| crystal | space group | case | theory | remark | result |
|---|---|---|---|---|---|
| cubic perovskite BaNbO3 | Pm-3m | Sb substituting for Nb, 1 in 7 | DFT-r2SCAN | - | density of states within about 0.4 eV of the Fermi level 0.222 states/eV per atom |
| CuGa2AsS2 | I-4m2 | In substituting for Ga, 1 in 10 | DFT-HSE06 | - | calculated gap between filled and empty levels 1.145 eV |
| CoPtNi2Al2 | P4mm | Zn substituting for Co, 1 in 4 | DFT-HSE06 | - | density of states within about 0.4 eV of the Fermi level 0.326 states/eV per atom; spin polarisation near the Fermi level -4.96 %; net spin moment of the cell 5.912 μB; largest spin moment on one atom 1.943 μB |
| (010) Rb2MgZn2Se4 surface | C2/m | t_film = 6.0 Å | DFT-r2SCAN | - | ionization potential 3.8 eV |
| ordered Sn0.5Ge0.25Si0.25 | P-6m2 | indium atom occupying a silicon lattice site, sublattice concentration 1/8 | DFT-HSE06 | doubtful | substitution energy 0.5 eV |
| Mg4IrPdIn2 | P-6m2 | (11-20) surface, 6.9 Å film | DFT-r2SCAN | - | mean distance to the nearest neighbour 2.680 Å; distance between the film's outermost nuclei 5.091 Å; shortest distance between two atoms 2.584 Å |
| NbTi2TeSe5 | Cm | - | SevenNet-0 (machine-learned potential) | doubtful: it includes the strain energy of another functional's geometry | energy of mixing from NbTi2Te6 and NbTi2Se6 in the C2/m structure -14.82 meV/atom |
| Ca3Mg3In8 | C2/m | neutral antisite magnesium on the calcium sublattice (17-fold site), calculated in a cell of 28 atoms | GAM | - | density of states within about 0.4 eV of the Fermi level 0.433 states/eV per atom |
| U2PtC2 | I4/mmm | - | DFT-r2SCAN | - | density of states within about 0.4 eV of the Fermi level 1.078 states/eV per atom; spin polarisation near the Fermi level 63.24 %; largest spin moment on one atom 1.311 μB |
| Mg4ZnSTeSe3 | P1 | - | SCAN0 | - | median energy of the optical transitions 7.775 eV |
| CsLiHgSe2 | C2/m | neutral selenium vacancy, calculated in a cell of 30 atoms | DD-PBE0 | - | calculated widest gap near the Fermi level 3.050 eV; calculated gap between filled and empty levels 3.050 eV |
| L12 CrCo3 | Pm-3m | - | r2SCAN+rVV10 | - | volume 11 Å³ per atom |
| Au2Cu13 | P-1 | Ag substituting for Au, 1 in 4 | DFT-HSE06 | - | density of states within about 0.4 eV of the Fermi level 0.234 states/eV per atom |
| CaPdIn | P31m | Pt substituting for Pd (next to 3 Ca and 6 In), 1 in 9 | DFT (LDA) | doubtful: it includes the strain energy of another functional's geometry | substitution energy -0.3 eV |
| CaMg2Cu2 | I4/mmm | - | PET-MAD-S 1.6 (machine-learned potential) | - | shear modulus (Hill average) 21.59 GPa; Young's modulus (Hill average) 56.53 GPa; elastic constant C11 65.89 GPa; elastic constant C12 42.72 GPa; elastic constant C13 37.28 GPa; elastic constant C33 78.92 GPa |
| W2Nb2VCr3C6 | Pm | - | DFT-HSE06 | - | volume 10 Å³ per atom |